[vdW-DF-cx] SiSTe [P2₁/c], two-dimensional structure, layer count 1: EA = 3.3 eV
[DFT (LDA)] LiSnBr₃ [Cmc2₁], two-dimensional structure, N = 2 layers: EA = 4.0 eV
[MGGAC] magnesium acetylide(110) [P4₂/mnm], 8.3 Å thick film: EA = 3.4 eV
[DFT (LDA)] Al6PAs5 [Cm], (010) surface, 6.0 Å film: EA = 5.3 eV
[DFT-HSE06] double perovskite La₂CoPtO₆(010), 11.6 Å thick film: EA = 4.3 eV
[DFT-PBEsol] LiAlH4 [I41/a], (001) surface, 10.4 Å film: EA = 2.5 eV
[rev-vdW-DF2] PbSnSe2 [P4/nmm], (100) surface, 4.4 Å film: EA = 3.6 eV
[rVV10] CuSe₂Cl [P2₁/c], two-dimensional structure, layer count 1: EA = 5.0 eV
[DFT-r2SCAN] Cs3AuO [P63/mmc], (10-10) surface, 13.4 Å film: EA = 1.2 eV
[BEEF-vdW] PtTe, thin film exposing the (101) face, thickness of about 14 Å, with substitution of the outermost Te by S: EA = 5.4 eV
[WC] hexagonal YH₃O₃(101̄0) [P6₃/m], 10.8 Å thick film: EA = 1.8 eV
[DFT-HSE06] Cu₂HgGeS₂Te₂(110) [Fmm2], 8.7 Å thick film (remark: doubtful: the cells may differ in a second way, such as a distortion that only some of them made, so their differences needn't come from the stated change): EA = 4.7 eV
[DFT-HSE06] α-osmium tetraphosphide(010) [P2₁/c], 18.7 Å thick film: EA = 4.7 eV
[N12-SX] RbKS(100) [Pnma], 12.2 Å thick film: EA = 0.8 eV
[vdW-DF-cx] Zr₃S₂Se₄, two-dimensional structure: EA = 5.2 eV
[DFT (LDA)] TeAsCl, sheet (remark: doubtful): EA = 5.4 eV
[DFT-r2SCAN] RbSrCl₃(001) [Pnma], 3.8 Å thick film: EA = 1.6 eV
[WC] BaSrSeTe(112̄0) [R3m], 9.3 Å thick film: EA = 2.3 eV
[DFT-r2SCAN] Na₅HCl₄(112̄0) [R3̄m], 3.9 Å thick film: EA = 1.3 eV
[DFT-r2SCAN] aluminum sulfide, Zn-on-Al substitution (6-fold site) in a sheet, 1 of 8 replaced (remark: doubtful): EA = 6.7 eV
[DFT-HSE06] Rb2HOBr [P21/m], (010) surface, 8.8 Å film: EA = 1.2 eV
[TASK] lithium arsenide(0001) [P6₃/mmc], 7.8 Å thick film: EA = 0.4 eV
[HISS+SOC] Ga₄AlP₄Sb(010) [Cm], 7.9 Å thick film: EA = 3.9 eV
[EV93] quartz-type germanium dioxide(101̄1), 3.4 Å thick film: EA = 5.4 eV